[rev-vdW-DF2] (101) surface of α-cristobalite SiO₂ with 4.9 Q³ silanols/nm², band of the C-H stretch of CH bonded to two C and Hf (8 modes per cell) at the reacting site after the step O-H* + Hf(MeCp)2Me(OMe) → O-Hf(MeCp)2(OMe)* + CH4, 1.6 nm² cell (remark: such values missed their lab check in r2SCAN+rVV10; the product may have lower forms): harmonic vibrational frequency (intensity-weighted average) = 3163 cm-1
[RPBE] fcc Ir in Fm-3m, Au on Ir's site (remark: the same calculation in PBEsol missed its lab check): relaxation volume ΔV_rel = 3.2 Å^3, biaxial strain coefficient of the formation energy, (111) plane, tensile strain positive = -100 meV/%, strain derivative of the defect formation energy under uniaxial tension along [100] = -30 meV/%
[a collision-limit estimate on ωB97M-V//PBE0-D3(BJ) with Lindemann falloff] gas-phase reaction CH3CH2CH2CH2CH3 → CH3CH2CH2CH2 + CH3 (remark: not checked against measurements): log10 of the upper limit to the rate constant in s⁻¹ at 300 °C in 100 Pa of N₂ = -14.4
[transition-state theory on rev-vdW-DF2//r2SCAN+rVV10] clean (110) surface of molybdenum, acetone adsorbed, 1.12 nm² cell (remark: this method missed its lab check on desorption; the adsorbed molecule has a nearly broken bond): molecular desorption activation energy from the local Arrhenius slope at 250 °C = 1.87 eV, lg(k_des/s⁻¹), molecular desorption, T = 150 °C = -3.7, lg(k_des/s⁻¹), molecular desorption, T = 250 °C = 0.6, lg(k_des/s⁻¹), molecular desorption, T = 350 °C = 3.5, lg(k_des/s⁻¹), molecular desorption, T = 450 °C = 5.6
[r2SCAN+rVV10] 3-layer stack of InSe in AbbA BccB CbbC stacking, sites lettered from the bottom, anions in capitals: interlayer distance between the facing atomic planes of layers 1 and 2 from the bottom = 3.118 Å, interlayer distance between the facing atomic planes of layers 2 and 3 from the bottom = 3.165 Å
[transition-state theory on optB88-vdW//r2SCAN+rVV10] amorphous Al₂O₃ (7.2 OH/nm²) after the reaction Mo(C₆H₆)₂ → Mo(C₆H₆)* + C₆H₆, reaction Mo(C6H6)* + H2 → MoH(C6H6·H)*, 1.11 nm² cell, gas at 10 Pa (remark: not checked against measurements; a lower path may exist; one patch of a glass that a learned potential made; the precursor's own reaction is doubtful; the product can fall back, so it assumes a further step that takes 1 s; the slab has a lower form; with estimated vibrations): log10 of net reaction events per site per second at 150 °C, disregarding competing reactions = -13.8, log10 of net reaction events per site per second at 250 °C, disregarding competing reactions = -13.3, log10 of net reaction events per site per second at 350 °C, disregarding competing reactions = -13.0, log10 of net reaction events per site per second at 450 °C, disregarding competing reactions = -12.7
[binary-encounter-Bethe (BEB) theory on Hartree-Fock orbitals with an ωB97M-V threshold] gaseous Si(OtBu)2, name: bis(tert-butoxo)silicon (remark: not checked against measurements): total EI cross section (10 eV) = 0.340 Å², total EI cross section (12 eV) = 0.803 Å², total EI cross section (15 eV) = 2.52 Å², total EI cross section (20 eV) = 8.00 Å², total EI cross section (30 eV) = 16.6 Å², total EI cross section (50 eV) = 24.2 Å²
[r2SCAN+rVV10] layered hexagonal (held flat) Al0.75Sc0.25N with Gd on 2.08% of the cation sites, stress-free, one quasi-random Al35Sc12GdN48 cell: cell volume normalized per cation site = 21.53 Å^3, lattice constant ratio (c/a) = 1.253
[PBE0-D3(BJ)//ωB97X-D3(BJ)] gas-phase ion-pair formation e⁻ + SiF3(OiPr) → SiF2(OiPr)⁺ + F⁻ + e⁻ (remark: not checked against measurements): thermochemical threshold at 0 K = 11.21 eV
[r2SCAN-D4//ωB97X-D3(BJ)] exchange reaction AlF₃(g) + SiCl₄(g) → AlClF₂(g) + SiCl₃F(g) (remark: not checked against measurements): enthalpy of the singlet transition state relative to the separated reactants at 298 K = -0.9 kJ mol⁻¹
[r²SCAN] monoclinic (P21/c) Hf0.5Zr0.5O2 with Y on 6.25% of the cation sites and compensating vacancies on 1.56% of the O sites, clamped to the polar phase's (001) plane at +3% biaxial strain, in its own lowest orientation, one quasi-random Hf15Zr15Y2O63 cell (remark: not checked against measurements): shortest edge length of the pseudo-cubic unit cell = 5.137 Å, pseudocubic lattice parameter bpc, with apc ≤ bpc ≤ cpc = 5.219 Å, longest edge of the pseudocubic cell = 5.436 Å
[HSE06 on r2SCAN geometries] amorphous indium gallium oxide with an atomic In:Ga ratio of 1:5, O atom (bonded to 3 Ga; 2.88 Å from the defect) at interstitial H (charge +1; as a hydroxyl; nearest metals Ga at 2.4 Å, Ga at 2.5 Å, In at 2.7 Å, Ga at 2.8 Å and Ga at 3.0 Å) (remark: such values missed their lab check; a learned potential made the glass): C_Q(¹⁷O) = 7.29 MHz
[r2SCAN on HSE06 geometries] beta-silicon nitride, Al_Si–Oᵢ center, charge +1, spin 1, about C1 symmetry, nucleus: Si with 4 N at 1.71 to 1.78 Å, 1.78 Å from the atom with the most spin: spin density integrated over the atom's Voronoi cell = -0.003 electrons
[harmonic transition-state theory on RPBE//rev-vdW-DF2] CH₃N(CH₂)CH₃(a) → CH₃N(CH₂)CH₂(a) + H(a) on RhAl(110)-Al/Rh: log10(kf/s⁻¹) at 200 °C = 4.5, log10(kf/s⁻¹) at 300 °C = 5.9, log10(kf/s⁻¹) at 400 °C = 7.0, base-10 logarithm of the per-site reverse rate constant in s⁻¹ at 300 °C and unit coverages = 6.2
[HSE06 on r2SCAN geometries] amorphous In-Ga oxide (In:Ga = 3:1), In atom (bonded to 6 O at 2.13 to 2.22 Å), defect-free, quenched sample 4 (remark: such values missed their lab check, which had only other elements; a learned potential made the glass): ¹¹⁵In nuclear quadrupole coupling constant (C_Q) = 77 MHz
[PW6B95-D3(BJ)//ωB97X-D3(BJ)] exchange reaction SiH₃N(CH₃)₂(g) + BCl₃(g) → SiH₂ClN(CH₃)₂(g) + BHCl₂(g) (remark: not checked against measurements): enthalpy of the singlet transition state relative to the separated reactants at 298 K = 34.1 kJ mol⁻¹
[r2SCAN+rVV10] hydroxylated (111) surface of MgO bearing 13.1 bridging OH groups per nm², following uptake of 2.2 HF molecules per nm², 0.92 nm² cell (remark: a rebuilt layer, which a real surface needn't reach): mean Bader charge before modification of surface Mg bonded to 1 F of the added atoms = 1.75 e, mean Bader charge of surface Mg bonded to 1 added F, after modification = 1.75 e, average initial length of the Mg–O back bonds left unbroken by the modification, for surface Mg atoms that bond to 1 added F = 2.067 Å, ⟨d(Mg–O)⟩ of the intact back bonds after modification for surface Mg bonded to 1 of the added F atoms = 2.056 Å
[rev-vdW-DF2] NiOCp adsorbed on Ni(111): shortest adsorbate-surface Ni-Ni bond length = 2.25 Å, d(C_ads–Ni_surf), shortest = 2.03 Å, d(O_ads–Ni_surf), shortest = 1.89 Å, Ni–C bond length in the adsorbate = 2.02 Å, max. C-C bond length (adsorbate) = 1.48 Å, Ni–O bond length in the adsorbate = 1.87 Å
[HSE06 ΔSCF on r2SCAN+rVV10 geometries] clean AlN(101̄0) surface, C atom (in CH3Ga; bonded to 3 H and Ga) of reacted GaMe3 (split into CH3Ga (on Al and N) and 2 × CH3 (on Al)), coverage 1.08 per nm² (remark: its lab check passed, but had no case like this; other products may be lower): C 1s binding energy (referenced to the vacuum level of the adsorbate-free surface, calibrated to one measured line) = 289.52 eV
[harmonic transition-state theory on rev-vdW-DF2] dissociation of adsorbed CH₃C(O)CHC(CH₂)O to adsorbed CH₃CCHC(CH₂)O and O on Sc/Si-terminated ScSi(010) (unit cell with c < a < b) (remark: this method missed its lab check on barriers; the program warned about an electronic state; the surface itself rearranges): log10(kf/s⁻¹) at 200 °C = -1.1, log10(kf/s⁻¹) at 300 °C = 1.3, log10(kf/s⁻¹) at 400 °C = 2.9, base-10 logarithm of the per-site reverse rate constant in s⁻¹ at 300 °C and unit coverages = 1.1
[PBE0-D3(BJ)/SMD//B3LYP-D4] Si–H cleavage reaction of SiF₃-H with HF₂⁻ in water, 3 further explicit waters, etchant at 1 mol/L, associative path (remark: this method missed its lab check; rough, as its top isn't a saddle): Δ‡G at 25 °C (greatest increase from the reactants or any preceding local minimum) = 32.4 kJ mol⁻¹, lg(k/s⁻¹) per bond from Eyring theory at 25 °C and c(etchant) = 1 mol/L = 7.1
[PBEsol] calcium fluoride in Fm3̄m, fluorite-type structure, in tension along [100], other stresses relaxed (remark: past the first instability in r2SCAN): Cauchy stress at 12.5% tensile strain = 16.5 GPa, Cauchy stress at 15% tensile strain = 19.4 GPa, Cauchy stress at 17.5% tensile strain = 22.2 GPa, Cauchy stress at 20% tensile strain = 24.8 GPa, Cauchy stress at 22.5% tensile strain = 27.3 GPa, Cauchy stress at 25% tensile strain = 29.5 GPa
[optB88-vdW//rev-vdW-DF2] reaction RuO(EtCp)* → Ru(EtCp)* + O* on Ru(10-15) (remark: the same calculation in rev-vdW-DF2 missed its lab check): activation energy from the adsorbed reactant = 0.30 eV
[PBEsol] Mg_Hf substitutional defect in the TiN(001)/m-HfO₂(010)/TiN(001) heterostructure with 3.7 O/nm² in excess, 3.2 Å from the electrode's outer plane at interface 1, in the monoclinic HfO2, at a site bonded to 6 O, 9.4×10¹³ per cm² (remark: one site in one model; only its sign was checked against measurements): ΔΦe, positive for increasing effective work function = 0.18 eV
[optB88-vdW on rev-vdW-DF2 geometries] bare Co(0001), ordered monolayer of the phosphonic acid C11H25O3P (R-PO(OH)2 → RPO3H* + ½ H2, R = undecyl), 3.17 molecules per nm², 1 per cell (remark: this kind of calculation missed its lab check; such changes were mostly too negative; noisy by about 0.05 eV): ΔΦ = -0.97 eV
[r2SCAN+rVV10] Pt adatom on a freestanding 1T-phase PtSe₂ monolayer: stable defect charge q (EF = midgap) = 0.00 e
[r2SCAN + SOC + Boltzmann transport] InRuSc₂ in P4/mmm (remark: the same calculation in r2SCAN missed its lab check): phonon-limited electrical resistivity along a at 295 K = 18.9 μΩ·cm, phonon-limited electrical resistivity along c at 295 K = 8.97 μΩ·cm, phonon-limited electrical resistivity at 295 K, averaged over directions = 13.8 μΩ·cm
[HSE06] 4H-silicon carbide, F_C defect, 4H polytype, charge +2, spin 1/2, on the quasi-cubic site of C, about Cs symmetry, nucleus: Si with 4 C at 1.88 to 1.89 Å, 3.14 Å from the atom with the most spin (remark: this charge is never the stable one; the isotropic part lacks core polarization): isotropic part of the ²⁹Si hyperfine tensor = -108 MHz, ²⁹Si anisotropic hyperfine parameter b (with A∥ = a + 2b) = -1.19 MHz
[r2SCAN+rVV10] isolated slab with 6 metal-atom layers built from bulk P42/nmc HfO₂ in the (101) orientation, indexed on a 3.6 × 3.6 × 5.2 Å cell, bare, doped with 1 Mg for Hf and 1 O vacancy per 45 Å² cell, dopants in the second cation layer (remark: not checked against measurements; the doped film is only metastable): average ECN of Mg = 5.9, avg. bond length (Mg) = 2.126 Å, mean Bader charge qB of magnesium = 1.71 e, closest Mg-to-O-vacancy distance = 2.26 Å, mean change in the vectors of bonds distant from the dopant sites = 0.03 Å
[r2SCAN ΔSCF] a-In–Ga–Zn–O with cation ratio In:Ga:Zn = 5:1:3, O atom (of a hydroxyl; neighbours Zn at 2.00 Å (which has 3 O), Zn at 2.11 Å (4 O), Zn at 2.16 Å (5 O); H at 0.991 Å; 0.99 Å from the defect) at interstitial H (charge -1; as a hydroxyl; nearest metals Zn at 2.3 Å, Zn at 2.6 Å, Zn at 2.6 Å, In at 2.7 Å and Ga at 3.0 Å) (remark: a learned potential made the glass; it may ionize in a larger cell; metals trap two of the electrons, and in HSE06 such forms are almost never as stable as charge +1; without the cell's charged background, about 0.2 eV higher per unit of positive charge): O 1s core-level binding energy shift relative to the O average in the defect-free film = 0.94 eV
[ωB97M-V//ωB97X-D3(BJ)] gaseous SiI2, name: diiodosilylene (remark: not checked against measurements): EA (vertical) = 1.43 eV, adiabatic electron affinity (AEA) = 1.71 eV, anion VDE = 1.80 eV
[r2SCAN+rVV10//rev-vdW-DF2] dissociation of SiI₂* into SiI* and I* on the Si-terminated TiSi(210) surface (lattice parameters b < c < a) (remark: the same calculation in rev-vdW-DF2 missed its lab check): transition-state energy relative to the gas-phase reactant = -2.96 eV